Crystal; Space group; Functional; Result
beryllium nitride (Be3N2); P6_3/mmc, no. 194; r2SCAN; "electron DOS effective mass 0.76 m_e; conduction-band effective DOS at room temperature 1.7e+19 per cm³; ΔE to next CB 1.72 eV; effective mass of holes 1.2 m_e; valence-band density-of-states effective mass 2.0 m_e; NV (300 K) 7.2e+19 per cm³"
Al3BC3; P63/mmc; r2SCAN; "electron DOS effective mass 1.4 m_e; conduction-band effective DOS at room temperature 4.2e+19 per cm³; ΔE to next CB 0.23 eV; effective mass of holes 1.3 m_e; valence-band density-of-states effective mass 2.7 m_e; NV (300 K) 1.1e+20 per cm³"
olivine LiFeAsO4; Pnma; r2SCAN+U; "electron DOS effective mass 0.48 m_e; conduction-band effective DOS at room temperature 8.2e+18 per cm³; separation between the lowest conduction band and the next one of the same spin 1.13 eV; effective mass of holes 22 m_e; valence-band density-of-states effective mass 15 m_e; NV (300 K) 1.5e+21 per cm³"
beta-lithium hexafluorogallate; -; r2SCAN; "electron DOS effective mass 0.73 m_e; conduction-band effective DOS at room temperature 1.6e+19 per cm³; ΔE to next CB 0.95 eV; effective mass of holes 42 m_e; valence-band density-of-states effective mass 18 m_e; NV (300 K) 1.8e+21 per cm³"
Na2MnPa2Se6; C2/m, no. 12; r2SCAN+rVV10; "electron DOS effective mass 5.2 m_e; conduction-band effective DOS at room temperature 3e+20 per cm³; separation between the lowest conduction band and the next one of the same spin 0.03 eV; valence-band density-of-states effective mass 18 m_e; NV (300 K) 1.9e+21 per cm³; E(VB) − E(VB−1) in the spin channel of the valence-band maximum 0.08 eV"
Cu4IBr2Cl; I-42m, no. 121; r2SCAN; "electron DOS effective mass 0.21 m_e; conduction-band effective DOS at room temperature 2.5e+18 per cm³; ΔE to next CB 2.12 eV; effective mass of holes 1.4 m_e; valence-band density-of-states effective mass 3.4 m_e; NV (300 K) 1.6e+20 per cm³"
Ca5Al2Si3O14; C2/c; r2SCAN; "electron DOS effective mass 0.56 m_e; conduction-band effective DOS at room temperature 1e+19 per cm³; ΔE to next CB 0.04 eV; effective mass of holes 3.0 m_e; valence-band density-of-states effective mass 6.6 m_e; NV (300 K) 4.2e+20 per cm³"
Al3RhS6; R-3, no. 148; r2SCAN; "electron DOS effective mass 2.6 m_e; conduction-band effective DOS at room temperature 1e+20 per cm³; ΔE to next CB 0.35 eV; effective mass of holes 2.8 m_e; valence-band density-of-states effective mass 9.6 m_e; NV (300 K) 7.4e+20 per cm³"